DFT results

crystal & space group & system & method & remark & result \\
\hline
TiNbGe & I4/mmm & - & r2SCAN meta-GGA & - & E_f -0.58 eV atom⁻¹ \\
TaRhNi4 & No. 216 & neutral Ni monovacancy, 24-atom supercell, referenced to the pure elements & DFT (PBEsol) & - & ΔE_f 1.65 eV \\
SrCo2GeN & No. 63 & - & r2SCAN meta-GGA & - & V/N 14.3 A^3/atom \\
CsCo2S2 & No. 139 & - & r2SCAN meta-GGA & - & density of states N(E) averaged over approximately E_F ± 0.2 eV 0.532 states/eV per atom; spin polarization near E_F -79.77 %; highest spin moment of any atom 2.215 Bohr magnetons \\
TlCO2H(001) surface & No. 52 & film 8.7 angstroms in thickness & HSE06 hybrid DFT & - & extent of the slab's atomic coordinates along the surface normal 7.703 Å; shortest interatomic distance 1.108 Å \\
3R β-CuCNS & No. 160 & Ge incorporated on the C sublattice, 1 in every 13 substituted & M06-2X & - & theoretical gap between the highest occupied and lowest unoccupied levels 4.082 eV \\
V2MoAu(110) surface & No. 123 & film 8.8 angstroms in thickness & HSE06 hybrid DFT & - & electron work function 4.60 eV \\
InBiO2 & - & (10-10) film, ≈9-Å-thick layer with the outermost Bi substituted by Sb, indices in the ordered crystal's lattice basis & DFT (PBEsol) & doubtful & electron work function 4.35 eV \\